Calculated properties

Crystal, Symmetry, Theory, Remark, Excess enthalpy over a mechanical mixture of P-6m2 RuSi and P-6m2 MoSi [meV atom⁻¹]
MoRu3Si4, P-6m2, AM05, doubtful: it includes the strain energy of another functional's geometry, -14.99
MoRuSi2, Pmm2, AM05, doubtful: it includes the strain energy of another functional's geometry, -38.13